Computed values

Calculations on ZrCoRhIn (F-43m, No. 216) with DFT (r2SCAN) (remark: metallic, and in good metals electrons carry most of the heat) yield a ratio of bulk modulus to shear modulus of 2.20, a longitudinal elastic wave velocity (v<sub>l</sub>) of 5.25 km/s, a transverse sound velocity of 2.79 km/s, a mean sound speed of 3.12 km/s, a Debye characteristic temperature of 366 K and a minimum lattice thermal conductivity κ<sub>min</sub> of 0.93 W m⁻¹ K⁻¹. Calculations on HfNb3C4 (Pm-3m) with DFT (r2SCAN) yield a Fermi-level density of states of 0.31 per eV per atom. With DFT (r2SCAN), we obtain for Zr<sub>2</sub>P<sub>3</sub>S (P4mm, No. 99) a formation energy of -1.24 eV per atom. Calculations on KCuPdS<sub>5</sub> (P2<sub>1</sub>/m, No. 11) with DFT (r2SCAN) yield an energy above hull (E<sub>hull</sub>) of 0.0 meV per atom, a cohesive energy of 3.49 eV per atom and a density ρ of 3.59 g/cm3. With r2SCAN+rVV10 shifted to the HSE06 gap, we obtain for Tl<sub>2</sub>AgCaBr<sub>5</sub> (Cmc2<sub>1</sub>, No. 36) a refractive index along the a axis at 589 nm of 2.16, a refractive index for 589 nm light polarised parallel to the b-axis of 2.15 and a n (E ∥ c, λ = 589 nm) of 2.13. Calculations on BaIr4Bi12 (Im-3) with r2SCAN+rVV10 yield a Ba 5p electron count per atom (filled states) of 6.0, a barium 5p band centre (filled states only, Fermi level at zero) of -14.68 eV, an Ir 5d electron count per atom (filled states) of 8.2, an iridium 5d band centre (filled states only, Fermi level at zero) of -3.09 eV, a Bi 6s electron count per atom (filled states) of 1.8 and a bismuth 6s band centre (filled states only, Fermi level at zero) of -11.48 eV. Calculations on Sc<sub>3</sub>Ir<sub>2</sub>In<sub>3</sub> (P-62m, No. 189) with DFT (r2SCAN) yield an interband part of Im ε(ω) at a photon energy of 0.5 eV of 68, an interband part of Im ε(ω) at a photon energy of 0.75 eV of 62, an interband part of Im ε(ω) at a photon energy of 1 eV of 44, an interband part of Im ε(ω) at a photon energy of 1.25 eV of 29, an interband part of Im ε(ω) at a photon energy of 1.5 eV of 20 and an interband part of Im ε(ω) at a photon energy of 2 eV of 20. Calculations on CoSO<sub>4</sub>·H<sub>2</sub>O (C2/c, No. 15) with r2SCAN+U yield a H quadrupolar coupling magnitude of 0.223 MHz, a H NQR frequency ν<sub>NQR</sub> (highest line) of 0.171 MHz, a zz component of the S electric-field-gradient tensor in its principal axis system of -1.25 ×10²¹ V/m², an EFG asymmetry parameter η at the S site of 0.98, a S quadrupolar coupling magnitude of 2.10 MHz and a S NQR frequency ν<sub>NQR</sub> (highest line) of 1.21 MHz.